Calculated properties

OsGe₂ (C2/m), r²SCAN geometry, b < c < a setting | LAK (remark: its Fermi surface is small, so slight doping could change this greatly; it has a gap, or nearly one, in some functional, so may be no metal) | mean Fermi velocity: 1.95 ×10⁵ m/s
Mg₃Ru₂ (P4₁32), r2SCAN-relaxed structure | DFT-r2SCAN | mean Fermi velocity: 2.97 ×10⁵ m/s
Zr₅Pb₃Te (P6₃/mcm), r2SCAN-relaxed structure | LAK | mean Fermi velocity: 4.01 ×10⁵ m/s
ZrBe₅ (P6/mmm), r2SCAN-relaxed structure | r2SCAN + SOC | mean Fermi velocity: 5.10 ×10⁵ m/s
La2Zn5Pb (Cmcm), r2SCAN structure, axes a < c < b | DFT-r2SCAN | mean Fermi velocity: 4.26 ×10⁵ m/s
K₃Hg₁₁ (Immm), structure optimized with r2SCAN, axes chosen so that c > b > a | DFT-HSE06 | mean Fermi velocity: 7.20 ×10⁵ m/s
Nb₄CoSi (P4/mcc), r2SCAN-relaxed structure | DFT-r2SCAN | mean Fermi velocity: 2.44 ×10⁵ m/s
KHg2 (Imma), r2SCAN structure, axes a < b < c | r2SCAN + SOC | mean Fermi velocity: 6.20 ×10⁵ m/s
BaSn (Cmcm), r²SCAN meta-GGA geometry, axes labelled b, a, c from longest to shortest | LAK | mean Fermi velocity: 4.29 ×10⁵ m/s
Sc₂Au₂Sn (P4/mbm), r2SCAN-relaxed structure | r2SCAN + SOC | mean Fermi velocity: 6.22 ×10⁵ m/s
Pt₅SnP (P4/mmm), r2SCAN-relaxed structure | r2SCAN + SOC (remark: the lattice has imaginary phonons at 295 K in one or more functionals) | mean Fermi velocity: 5.60 ×10⁵ m/s
LaAuAl₃ (I4mm), r2SCAN-relaxed structure | DFT-HSE06 | mean Fermi velocity: 9.15 ×10⁵ m/s
La₃Al (Pm3̄m), r2SCAN-relaxed structure | LAK (remark: the lattice has imaginary phonons at 295 K in one or more functionals) | mean Fermi velocity: 4.02 ×10⁵ m/s
YMgAl (P6̄2m), r2SCAN-relaxed structure | DFT-HSE06 | mean Fermi velocity: 5.37 ×10⁵ m/s
NiAs-type PtBi (P6₃/mmc), r2SCAN-relaxed structure | DFT-HSE06 | mean Fermi velocity: 11.8 ×10⁵ m/s
ZrPd₂ (I4/mmm), r2SCAN-relaxed structure | r2SCAN + SOC (remark: the lattice has imaginary phonons at 295 K in one or more functionals) | mean Fermi velocity: 5.18 ×10⁵ m/s
Hf₂CuSb₃ (P4̄m2), r2SCAN-relaxed structure | DFT-r2SCAN | mean Fermi velocity: 5.70 ×10⁵ m/s
Lu₃SnC (Pm3̄m), r2SCAN-relaxed structure | DFT-PBEsol | mean Fermi velocity: 4.81 ×10⁵ m/s
Mg₂Ga₅ (I4/mmm), r2SCAN-relaxed structure | DFT-r2SCAN | mean Fermi velocity: 9.63 ×10⁵ m/s
gamma''-NbNi₃, r2SCAN-relaxed structure | DFT-HSE06 | mean Fermi velocity: 6.47 ×10⁵ m/s
CaPtSi (P2₁3), r2SCAN-relaxed structure | DFT-HSE06 | mean Fermi velocity: 7.04 ×10⁵ m/s
Zr₂Al (I4/mcm), r2SCAN-relaxed structure | LAK | mean Fermi velocity: 3.90 ×10⁵ m/s
Pd₂Tl (Pnma), relaxed using the r2SCAN functional, b the shortest axis and c the longest | DFT-HSE06 | mean Fermi velocity: 8.25 ×10⁵ m/s
AgCdSb (F4̄3m), r2SCAN-relaxed structure | DFT-HSE06 (remark: without dispersion, so weakly bound layers or chains may lie too far apart) | mean Fermi velocity: 9.88 ×10⁵ m/s